Simulation summary

With r²SCAN ΔSCF on r²SCAN+rVV10 geometries, we obtain for a C atom (in CH2O; bonded to 2 H and O, and to 2 Ta of the surface) of the adsorbed product of the step OMe* → H2C=O* + H* (earlier: OMe is adsorbed alone) on adsorbate-free Ta(110) (surface concentration Γ = 0.81 nm⁻²) (remark: the product may have lower forms) a C 1s binding energy (referenced to the Fermi level, calibrated to one measured line) of 285.24 eV.